DFT results

| crystal | symmetry | theory | reflectance (450 nm) [%] | reflectance (550 nm) [%] | reflectance (633 nm) [%] | reflectance (650 nm) [%] |
|---|---|---|---|---|---|---|
| LaNi3B | Imma | r2SCAN | 51 | 59 | 62 | 62 |
| Zr₃NiC | Cmcm | r2SCAN | 40 | 51 | 59 | 59 |
| Ir₂NiGa | Fm3̄m | r2SCAN | 57 | 57 | 59 | 58 |
| Mg₈Ag | I4/mmm | r2SCAN | 90 | 90 | 89 | 89 |
| Ti4NbN5 | C2/m | r2SCAN | 49 | 80 | 88 | 89 |
| Sr₄RhAg₂ | C2/m | r2SCAN | 51 | 54 | 58 | 59 |
| Pt2Si3 | Pnma | r2SCAN | 42 | 50 | 50 | 49 |
| Ca₂Ir₂ZnAl₃ | Cm | r2SCAN | 46 | 53 | 58 | 58 |
| RhPdZn₄ | C2/m | r2SCAN | 51 | 55 | 60 | 61 |
| Y2AgIn3 | P3m1 | r2SCAN | 51 | 54 | 58 | 59 |
| La₂Pt₄Ge₃As | P4̄m2 | r2SCAN | 41 | 49 | 49 | 50 |
| Y₃Mg₂Ir₂PtZn | Amm2 | r2SCAN | 56 | 53 | 61 | 63 |